According to HSE06-D3//r2SCAN+rVV10, CH4 adsorbed on fluorinated α-Al2O3(1-102), with 8.2 terminal F and 8.2 bridging F per nm² (coverage 0.82 per nm², intact) (remark: not checked against measurements; the surface is metastable, as it has a lower form) has an adsorption energy (negative if bound) of -0.13 eV.
At the B2GP-PLYP-D3(BJ)//ωB97X-D3(BJ) level, the gas-phase ion-pair formation e⁻ + Ti(NCO)(NMe2)3 → Ti(NMe2)3⁺ + NCO⁻ + e⁻ (remark: not checked against measurements) shows a thermochemical threshold energy at 0 K of 7.04 eV.
At the rev-vdW-DF2 level, the band of the Si-Cl stretch of Cl bonded to Si (mixed with the Si-Si stretch of Si bonded to three Cl and Si; the higher in wavenumber of 2 such; one mode per cell) at the reacting site after the step O-Si(SiCl3)Cl2* + H2O → O-Si(SiCl3)Cl(OH)* + HCl (earlier: Si2Cl6 binds at O-H and loses Cl as HCl; SiCl3 = trichlorosilyl) on amorphous InGaZnO4 with 6.9 OH/nm² (A_cell = 1.2 nm²) (remark: such values missed their lab check in r2SCAN+rVV10; one small patch, and a learned potential made the glass; the product may have lower forms) shows a harmonic wavenumber of 585 cm-1.
At the DFT (r2SCAN) level, an ordered alloy formed by replacing 1 out of every 8 In atoms with Si in InP (F-43m) (charge-neutral In7SiP8 cell with F-43m symmetry, sheared on the (111) plane in the [11-2] direction, remaining stresses relaxed to zero) shows a distance between the In-P neighbours that the load stretches most (at 17.5% shear strain) of 2.618 Å, a distance between the In-P neighbours that the load stretches most (at 21% shear strain) of 2.633 Å, a distance between the In-P neighbours that the load stretches most (at 24.5% shear strain) of 2.653 Å, a distance between the In-P neighbours that the load stretches most (at 28% shear strain) of 2.676 Å, a distance between the In-P neighbours that the load stretches most (at 31.5% shear strain) of 2.705 Å and a distance between the In-P neighbours that the load stretches most (at 35% shear strain) of 2.741 Å.
According to r2SCAN molecular dynamics, the recoil ejection of HfF from the surface of fluorinated monoclinic HfO2(-111), with 18.3 F per nm², then modified (O replaced by 2 F: 2.3 per nm²) (kick along the outward normal to the group HfF as a whole, which has 4 Hf-F and 1 Hf-O bonds to the surface and whose Hf lies 2.01 Å below the highest atom, 1.31 nm² cell at 0 K, one trajectory after a recoil of 11.92 eV, the departing fragment being the kicked atoms with any ligands that hung on them, less any that have broken away) has a kinetic energy of the departing fragment along the normal (at 215.53 fs) of 1.09 eV.
At the DFT-PBEsol level, the band of the O-H stretch of weakly hydrogen-bonded OH bonded to Si (the higher in wavenumber of 2 such; 3 modes per cell) at the reacting site before the step O-H* + HfBr4 → O-HfBr3* + HBr on (101) surface of α-cristobalite SiO2 with 4.9 Q³ silanols/nm² (A_cell = 1.6 nm²) (remark: such values missed their lab check in r2SCAN+rVV10) shows a harmonic wavenumber (intensity-weighted mean) of 3588 cm-1.
According to r2SCAN+rVV10//rev-vdW-DF2, the reaction Al(CH3CH(CH2)CH3)(dmap)* → Al(dmap)* + CH3CH(CH2)CH3* on Al-terminated Ni2Al3(10-11) (dmap: 1-dimethylamino-2-propoxide) (remark: the same calculation in rev-vdW-DF2 missed its lab check) has an activation barrier from the adsorbed reactant of 1.01 eV.
At the RPBE//rev-vdW-DF2 level, the reaction H2O* → OH* + H* on Si-terminated IrSi(011) (axes b < a < c) precovered with 5.1 OH per nm² (lateral cell area: 1.57 nm²) (remark: the layer rearranges into a higher form than its reference, and a lower one may exist) shows a reverse activation barrier from the separately adsorbed products of 0.89 eV.
According to HISS, N in an interstitial position (N_{i}) in ordered Hf0.5Zr0.5O2 (Pc) (total magnetic moment 0 μB for q = +3 and 1 μB for q = +2, metastable configuration at q = +2) (remark: this method missed its lab check) has a transition level above valence band (+3/+2) of 2.15 eV and a transition level below conduction band (+3/+2) of 4.35 eV.
According to LC-ωPBE-D3(BJ)/SMD//B3LYP-D4, H3PO4-facilitated water attack on cluster-modeled SiO2 (Si(OSiH3)2F-OSiH3) with Si-O bond rupture in an aqueous medium (3 additional explicit water molecules, 1 M etchant, associative mechanism) (remark: this method missed its lab check) has a Gibbs energy of the second intermediate relative to the separated reactants (adduct, 25 °C) of 49.8 kJ/mol.
According to rev-vdW-DF2 on r2SCAN+rVV10 geometries, the reaction Hf-O + H2 → Hf-H + H-O of one molecule with one Hf-O bond in HfAl2O5 (amorphous) (at the bond with the lowest TS energy found) (remark: barely checked against measurements; a learned potential made the glass; probably about 0.2 eV too low, to judge by coupled cluster on molecules; the search is unsure in glasses with a metal; the attacked bond doesn't fully break; includes the molecule's move from another atom, where it may react more easily) has an activation barrier (from the molecule's lowest state beside the bond) of 0.41 eV.
At the DFT (r2SCAN) level, a Zn atom (bonded to 4 O; 2.35 Å from the defect) at an O vacancy (charge +2; the missing O was bonded to 2 In and 2 Zn; nearest metals In at 2.1 Å, In at 2.2 Å, Zn at 2.4 Å, Zn at 2.7 Å and Zn at 3.3 Å) in non-crystalline In-Zn oxide of metal composition In:Zn = 1:1 (remark: such values missed their lab check; a learned potential made the glass) shows a quadrupole coupling C_Q of ⁶⁷Zn of -20.3 MHz and a field-gradient asymmetry η of 0.77.